PBEsol predicts that the (110) surface of CaYAuGe in F-43m (5.0 Å film) has a calculated bandgap of 0.39 eV. HSE06 predicts that Ge3 Si2 Sn1 in C2221, No. 20 has a calculated bandgap of 0.96 eV. PBEsol+DMFT gives a (11-20) slab of Cr1 Mo2 N4 V1 in P-6m2, No. 187 (4.1 Å film) a calculated bandgap of 0.00 eV. LDA gives a (110) slab of C3 Cr2 Ta2 in C2/m, No. 12 (8.6 Å film) a calculated bandgap of 0.00 eV. HSE06+D3(BJ) gives HfVSnS6 in Cm a calculated bandgap of 0.91 eV. evGW0@r2SCAN predicts that LaTl2BiSe4 in P2/m has a calculated bandgap of 1.11 eV. WC gives ordered Hf0.5Ti0.5Si in C2, No. 5 a calculated bandgap of 0.00 eV. HSE06 predicts that O1 V8 in P42/mnm, No. 136 has a calculated bandgap of 0.00 eV. HISS predicts that a (100) surface slab of Al1 Cu5 Zn2 (about 7 Å thick ({110} on the underlying tetragonal axes), with Ga for the outermost Al) has a calculated bandgap of 0.00 eV. r2SCAN predicts that a (001) slab of Ge3 Pd2 in Pnma, No. 62 (12.6 Å film) has a calculated bandgap of 0.00 eV. PBEsol predicts that a (110) slab of chalcopyrite CuGaSe2 (7.9 Å film) has a calculated bandgap of 1.11 eV. Experiment gives bulk CuGaSe2 (I-42d) a band gap of 1.68 eV (bulk). HISS gives F6 Re1 Zn1 in R-3, No. 148 a calculated bandgap of 5.08 eV.